Computed values

compound & symmetry & method & calculated energy gap [eV] \\
\hline
Sr₂BN₂I & No. 194 & DFT-HSE06 & 3.63 \\